Q: What does rigid-ion Morse (force field) give for cubic Sr<sub>6</sub>SnO<sub>8</sub> (Fm-3m, cubic)?
A: The G<sub>H</sub> is 41.50 GPa, the isotropic Young's modulus in the Voigt–Reuss–Hill (VRH) scheme is 104.3 GPa, the stiffness matrix element C11 is 142.1 GPa, the stiffness matrix element C12 is 36.25 GPa, the stiffness matrix element C44 is 35.26 GPa and the Poisson's ratio ν<sub>H</sub> in the Hill approximation is 0.257.